Computed values

We ran ωB97M-V/SMD//B3LYP-D4 with 12 explicit outer waters on Pt(NH2OH)(OH)(H2O)2⁺ (aq) (square planar, singlet, ligand bound by 1 amine N, protonated at O on N; ligand, in any protonation state: hydroxylamine) and found that its total intrinsic atomic orbital charge on the outer waters is 0.33 e.
We ran ωB97M-V/SMD//B3LYP-D4 with 12 explicit outer waters on Cu(C10H8N2)(H2O)2⁺ (aq) (tetrahedral, singlet, ligand bound by 2 ring N; ligand, in any protonation state: 2,2′-bipyridine) and found that its total intrinsic atomic orbital charge on the outer waters is 0.17 e.
We ran ωB97M-V/SMD//B3LYP-D4 with 12 explicit outer waters on aqueous-phase [Y(NH2O)(H2O)6]2+ (dodecahedral, singlet, ligand bound by 1 O on N and 1 amine N; ligand, in any protonation state: hydroxylamine) and found that its total intrinsic atomic orbital charge on the outer waters is 0.38 e.